{"compound": "wurtzite Al0.67Sc0.33N with 2.08% Zn and 2.08% Hf on the cation sublattice", "system": "stress-free, single Al30Sc16HfZnN48 special quasirandom structure, lowest-barrier path found without constraints for polarization reversal in 48 formula units", "method": "HSE06 on r2SCAN+rVV10 geometries", "computed band gap (at the transition state) [eV]": 2.84}
{"compound": "wet-etch step in which H3PO4 in water breaks the In-O bond of the In2O3 cluster model InCl2(H2O)-OIn(OH)2(H2O)", "system": "3 additional explicit water molecules, 1 M etchant, pathway in which the metal first binds the incoming group", "method": "LC-ωPBE-D3(BJ)/SMD//B3LYP-D4", "remark": "this method missed its lab check; the change with temperature is unreliable; the metal has fewer neighbors than in many solids, so may react far more easily than its film; the metal may hold too few waters; ωB97M-V's barriers on metals are below measured ones; forms with a further bridge, which can be much lower, were left out", "lg(k/s⁻¹) per bond from Eyring theory at 80 °C and c(etchant) = 1 mol/L": 7.9, "lg(k/s⁻¹) per bond from Eyring theory at 160 °C and c(etchant) = 1 mol/L": 8.7}
{"compound": "α-quartz SiO2", "space_group": "P3221, #154", "system": "Li interstitial complexed with a Mg-for-Si substitution, charge 0, spin 1/2, about C1 symmetry, nucleus: Li with 4 O at 1.87 to 2.07 Å and 1 Mg at 2.60 Å, part of the defect, 4.0 Å from the atom with the most spin", "method": "HSE", "smallest-magnitude principal value of the ⁷Li hyperfine tensor [MHz]": -0.50, "⁷Li A-tensor eigenvalue with the second-largest absolute value [MHz]": 0.63, "⁷Li principal hyperfine coupling constant of largest magnitude [MHz]": -0.67}
{"compound": "cubic Y2O3", "space_group": "Ia-3, #206", "system": "Mn-for-Y substitution, Y site surrounded by 6 O atoms averaging 2.28 Å away, m_tot(q = 0) = 4 μB, m_tot(q = -1) = 5 μB", "method": "r²SCAN", "remark": "the carrier changes its orbital on the way; the host also self-traps holes; from an extrapolated curve; such barriers missed their lab check, and real ones can be far lower", "hole capture barrier Eb (classical, CCD, initial charge state q = -1) [eV]": 0.12}
{"compound": "bare rutile SnO2(110) slab", "system": "etch step F2(g) → F (on 1 O) + F (on 1 Sn) (F2 breaking its F-F bond), 1.29 nm² supercell", "method": "r2SCAN+rVV10", "remark": "not checked against measurements; no saddle was found; sensitive to the slab's thickness", "activation barrier with respect to the path's initial configuration [eV]": 0.00}
{"compound": "cubic diamond (C)", "system": "substitutional Mg atom complexed with a substitutional B atom, charge +1, spin 1, about C3v symmetry, nucleus: Mg with 1 B at 1.87 Å and 11 C at 1.92 to 2.57 Å, part of the defect, 1.92 Å from the atom with the most spin", "method": "DD-PBE0 on HSE06 geometries", "magnesium-25 quadrupole coupling constant eQV_zz/h [MHz]": -0.92, "spin density integrated over the atom's Voronoi cell [electrons]": 0.116}
{"compound": "dipolar dissociation (DD) channel e⁻ + MnI(CO)3 → I⁻ + [Mn(CO)3]⁺ + e⁻ (gas phase)", "method": "CCSD(T)//ωB97X-D3(BJ)", "remark": "not checked against measurements; some of this molecule's thresholds have a large triples correction; a ground state's spin is unsure", "0 K thermochemical threshold energy [eV]": 6.91}
{"compound": "InGaZnO4", "system": "recoiling O atom, layered, Ga/Zn-ordered structure, axes b < a < c, bonded to 2 Ga and 2 Zn, 182-atom cell at 0 K, kicked about 3° off [-100], 58° from pointing at a bonded neighbour, on a line that passes 0.5 Å from the Ga atom 3.9 Å ahead, one trajectory after a recoil of 24.8 eV", "method": "PBEsol on r2SCAN geometries", "remark": "not checked against measurements", "stored energy of the relaxed damage [eV]": 4.76}
{"compound": "the reaction Ni(CH2CHCH2)(Cp)* → Ni(CH2CHCH)(Cp)* + H* on Si-terminated NiSi2(111) precovered with 5.2 CH2CHCH2 per nm²", "system": "1.15 nm² cell", "method": "harmonic transition-state theory on r2SCAN+rVV10//rev-vdW-DF2", "remark": "the same calculation in rev-vdW-DF2 missed its lab check on clean surfaces' barriers; the layer has a lower arrangement that the search missed; the surface itself rearranges; counts from the reactant's rearranged layer; the top may be too high, as its layer is in a higher form than the reactant's; the search may have missed a lower arrangement of the layer; may be too fast, as any rise to the separated fragments isn't counted", "log10 of the unblocked reaction probability per gas-surface encounter at 300 °C (no blocking by the layer)": -13.9}
{"compound": "the reaction Ru(C6H6)(chd)* → Ru(C6H6)* + chd* on Ru(10-15) precovered with 5.9 NH per nm²", "system": "1.69 nm² cell, chd: 1,3-cyclohexadiene", "method": "rev-vdW-DF2", "remark": "this method missed its lab check on clean surfaces' barriers; the layer rearranges into a higher form than its reference, and a lower one may exist; the barrier may be far too high, as the path may not begin at the reactant's lowest pose; the search may have missed a lower arrangement of the layer; DFT didn't follow the whole path", "intrinsic activation energy of the surface step, from the adsorbed reactant [eV]": 0.98}
{"compound": "non-crystalline In–Ga–Zn oxide with [In]:[Ga]:[Zn] = 5:1:3", "system": "O atom (bonded to 2 In and 1 Zn at 1.92 to 2.10 Å), no defects, quench #6", "method": "HSE06 on r2SCAN geometries", "remark": "such values missed their lab check; a learned potential made the glass", "nuclear quadrupole coupling constant C_Q of ¹⁷O [MHz]": 4.12}
{"compound": "monoclinic β-Ga2O3 (C2/m) with 4.17% of the Ga atoms replaced by Re (1.6×10²¹ cm⁻³)", "system": "neutral dopant in a periodic supercell, site coordinated by 6 O, undoped r2SCAN lattice parameters, Cs site symmetry, without SOC", "method": "LAK on r2SCAN geometries", "remark": "not checked against measurements; dopant states pin the Fermi level, so the carrier count is an estimate", "band velocity relative to the undoped band's (corrected for the array's band folding, conduction band, at the level that 0.5 electrons per dopant would reach)": 0.96, "spectral weight kept by the unfolded band (conduction band, at the level that 0.5 electrons per dopant would reach) [%]": 95, "share of the band on Re (conduction band, at the level that 0.5 electrons per dopant would reach) [%]": 3.0, "share of the band on the replaced atom before doping (conduction band, at the level that 0.5 electrons per dopant would reach) [%]": 2.2}
{"compound": "2H-phase MoS2 (P63/mmc) with 1% Sb-for-S substitution (dopant concentration 3.7×10²⁰ cm⁻³)", "system": "ordered uncharged dopants in a bulk layered crystal, r2SCAN+rVV10-optimized lattice of the undoped material, spin-orbit effects ignored", "method": "LAK on r2SCAN+rVV10 geometries", "remark": "not checked against measurements", "energy of the VBM above the Fermi level for the undoped host at the same hole concentration, assuming rigid bands [eV]": 0.243, "density of states at EF with the host bands unperturbed and EF shifted to give the same hole concentration [per eV per cm³]": 2.3e+21}
{"compound": "HfZrO4", "space_group": "Pc", "system": "Fe on Hf's site, net spin 5 μB at charge -1 and 4 μB at charge -2", "method": "r²SCAN", "remark": "the host also self-traps holes; such values missed their lab check", "emission bandwidth at 0 K for hole capture by a center of charge -2 [eV]": 0.51}
{"compound": "Cl-terminated Si(001)-(2×1)", "system": "reaction P(SiH3)3(g) + Cl* → P(SiH3)2* + SiH3Cl(g) (exchange with a surface group; the two bonds swap partners) at a surface Si atom, 2.36 nm² surface cell", "method": "HSE06-D3(BJ)//r2SCAN+rVV10", "remark": "not checked against measurements", "ΔE‡ relative to the adsorbed reactants [eV]": 1.16, "energy of the activated complex with the isolated reactants taken as zero [eV]": 0.73, "E(TS) − E(adsorbed products) [eV]": 0.69}
{"compound": "non-crystalline In–Ga–Zn oxide with [In]:[Ga]:[Zn] = 3:1:1", "system": "O atom (bonded to 1 In and 2 Ga at 1.85 to 2.12 Å), no defects, quench #5", "method": "HSE06 on r2SCAN geometries", "remark": "such values missed their lab check; a learned potential made the glass", "nuclear quadrupole coupling constant C_Q of ¹⁷O [MHz]": 4.81}
{"compound": "zinc-blende GaAs", "space_group": "F-43m", "system": "Si on As's site next to a vacancy of As, charge +1, spin 1/2, about Cs symmetry, nucleus: Ga with 1 Si at 2.35 Å and 2 As at 2.42 Å, 4.32 Å from the atom with the most spin", "method": "PBEsol on HSE06 geometries", "remark": "this charge is never the stable one; the isotropic part lacks core polarization", "isotropic hf interaction constant a of ⁶⁹Ga [MHz]": 9.37, "b(⁶⁹Ga) (axial hf term, A∥ = a + 2b) [MHz]": 13.6}
{"compound": "amorphous In-Zn oxide (In:Zn = 2:1)", "system": "Zn atom (bonded to 4 O; 2.93 Å from the defect) at interstitial H (charge -1; as H on metal; nearest metals Zn at 1.6 Å, Zn at 1.8 Å, Zn at 2.9 Å, In at 2.9 Å and In at 3.1 Å)", "method": "HSE06 on r2SCAN geometries", "remark": "such values missed their lab check; a learned potential made the glass; usually not the lowest form at this charge", "⁶⁷Zn NQCC (C_Q) [MHz]": -10.7}
{"compound": "non-crystalline In–Ga–Zn oxide with [In]:[Ga]:[Zn] = 2:1:3", "system": "H atom (neighbours Zn at 1.74 Å (which has 5 O), Zn at 1.76 Å (4 O), In at 2.27 Å (5 O); nearest O at 2.72 and 2.74 Å) at an O vacancy holding one H (charge +1; as H on metal; the missing O was bonded to 1 In, 1 Ga and 2 Zn; nearest metals Zn at 1.8 Å, Zn at 1.9 Å, In at 2.2 Å, Ga at 2.3 Å and Zn at 3.4 Å)", "method": "HSE06 on r2SCAN geometries", "remark": "such values missed their lab check, which had only other elements; a learned potential made the glass; the sign means little, as η is near 1", "²H NMR quadrupolar coupling parameter C_Q [MHz]": 0.043, "asymmetry ηQ of the quadrupole coupling tensor": 0.89}
{"compound": "SiCl2OC(CH3)(CHC(CH3)(O)) adsorbed on Sc/Si-terminated ScSi(010) (axes c < a < b)", "method": "optB88-vdW//rev-vdW-DF2", "remark": "the same calculation in rev-vdW-DF2 missed its lab check", "formation energy relative to CH4(g), H2O(g), SiH4(g), HCl(g) and H2(g) [eV]": -1.13}
{"compound": "bare Ge(100), with buckled dimers (p(2×2))", "system": "surface Ge atom (bonded to 3 Ge, and to Zr of the adsorbate; 0.4 Å below the adsorbate-free surface's top heavy atom; one of 2 alike) beside the adsorbed product of the step ZrCl4 → ZrCl3* + Cl*, coverage 0.78 per nm²", "method": "HSE06 ΔSCF on r2SCAN+rVV10 geometries", "remark": "its lab check passed, but had no case like this; a 3p hole stands in for the 3d one; the product may have lower forms", "Ge 3d5/2 core-level binding energy (CLBE, from the surface's pre-adsorption vacuum level, aligned to one measured peak) [eV]": 33.37, "EB(Ge 3d5/2) − EB(substrate Ge 3d5/2) [eV]": -0.45}
{"compound": "CH3NC(CH3)NCH(ads) → CH3CNCH(ads) + CH3N(ads) on mixed-terminated (Co/Si) CoSi2(110)", "method": "RPBE//rev-vdW-DF2", "intrinsic activation energy of the surface step, from the adsorbed reactant [eV]": 1.11}
{"compound": "bare InP(110)", "system": "surface In atom (bonded to 3 P, and to I of the adsorbate; 0.2 Å below the adsorbate-free surface's top heavy atom; one of 2 alike) beside reacted SiH2I2 (split into H2ISi (on In and P) and I (on In)), coverage 0.68 per nm²", "method": "HSE06 ΔSCF on r2SCAN+rVV10 geometries", "remark": "its lab check passed, but had no case like this; other products may be lower", "EB(In 3d5/2) − EB(substrate In 3d5/2) [eV]": 0.13}
{"compound": "non-crystalline GeS2", "system": "one CO molecule, deepest energy well in a single cell, centered 3.73 Å from the closest atom of the undisturbed matrix, with a closest contact of 3.42 Å between O and S", "method": "r2SCAN on r2SCAN+rVV10 geometries", "remark": "not checked against measurements; a learned potential made the glass", "dissolution energy (referenced to the free gas, negative if favorable) [eV]": -0.10}
{"compound": "ZrSi2", "space_group": "Cmcm", "system": "V migration by the vacancy mechanism, on Zr's site, paired with a vacancy of Zr, axes c < a < b", "method": "RPBE on r2SCAN geometries", "remark": "not checked against measurements", "binding energy of the solute–vacancy pair (positive values mean binding) [eV]": 0.32}
{"compound": "the reaction Mo((CH3)3CN)2(N(CH3)2)2* → Mo((CH3)3CN)2(N(CH3)2)* + N(CH3)2* on Mo(321) precovered with 16.2 B per nm²", "system": "1.67 nm² cell", "method": "RPBE//rev-vdW-DF2", "transition-state energy referenced to the vapor-phase reactant [eV]": -0.47, "change in apparent activation energy relative to the clean surface, both measured from the gas phase [eV]": -0.29}
{"compound": "C on Ga's site near the interface of Al2O3 on GaN(0001)", "system": "1.3 Å into the GaN from interface 1, the Ga face, (0001), of GaN against Al2O3", "method": "HSE", "remark": "one site in one model; shallow levels aren't counted", "lowest-energy charge state with the Fermi level at the GaN valence band edge [e]": 1, "stable charge state at the CBM of GaN [e]": 0.00}
{"compound": "gaseous ScCl2(NiPr2)", "system": "name: dichloro(diisopropylamido)scandium", "method": "binary-encounter-Bethe (BEB) theory on G0W0 levels//ωB97X-D3(BJ)", "remark": "not checked against measurements", "σ_ion (total, electron impact, 70 eV) [Å²]": 30.1, "σ_ion (total, electron impact, 100 eV) [Å²]": 29.1, "σ_ion (total, electron impact, 200 eV) [Å²]": 22.9, "σ_ion (total, electron impact, 500 eV) [Å²]": 13.3, "σ_ion (total, electron impact, 1000 eV) [Å²]": 8.02}
{"compound": "bare RuAl(110)", "system": "ordered monolayer of the sulfonic acid C6H6O3S (R-SO3H → RSO3* + ½ H2, R = phenyl), 3.19 molecules per nm², 2 per cell", "method": "r2SCAN+rVV10 on rev-vdW-DF2 geometries", "remark": "not checked against measurements; r2SCAN+rVV10's magnetism here may be an artefact; a ring has leant over, and binds through its carbons", "ΔE_rxn per molecule (vs uncoated surface + gas, negative if favourable) [eV]": -2.38}
{"compound": "H interstitial near the Al2O3–Si(001) interface", "system": "0.2 Å into the amorphous Al2O3 from interface 1, the upper (001) face of Si against Al2O3, bonded to 1 O at charge +1, bonded to 1 Si at charge -1", "method": "HSE", "remark": "one site in one model; a metastable level; includes a wider rearrangement of the stack; its rebonding leaves an atom further out short of a bond; not converged with the cell's size; its depth differs with its charge; this method missed its lab check; includes rebonding", "mass-weighted displacement ΔQ between charge states +1 and 0 [amu^½ Å]": 23.0}
{"compound": "clean InN(0001)-2×2 with In adatoms", "system": "reaction NH2N(CH3)2(g) → NH2* + N(CH3)2* (dissociative adsorption; NH2 goes to the In rest atom and N(CH3)2 to the In adatom) at an adatom and the nearest rest atom (bare In and bare In), 1.30 nm² cell", "method": "RPBE//r2SCAN+rVV10", "remark": "not checked against measurements; its electronic state is in doubt", "E_rxn (product vs. separated reactants) [eV]": -1.96}
{"compound": "gaseous TeCl(SMe)", "system": "name: chloro(methanethiolato)tellurium", "method": "binary-encounter-Bethe (BEB) theory on G0W0 levels//ωB97X-D3(BJ)", "remark": "not checked against measurements", "electron energy E_max at peak ionization cross section [eV]": 60}